DFT results

Within HSE06, intralayer interstitial Co in free-standing monolayer MoSe₂ (2H phase) (remark: the same atoms are lower as another defect; such sites, shapes and spins missed their lab check) is found to have a net spin moment (charge +1) of 2 μB, a distance from the Co atom to its nearest neighbour, Mo (charge +1) of 2.26 Å, a Bader charge of the Co atom (charge +1) of 0.23 e, a net spin moment (charge 0) of 1 μB, a distance from the Co atom to its nearest neighbour, Se (charge 0) of 2.26 Å and a Bader charge of the Co atom (charge 0) of 0.12 e.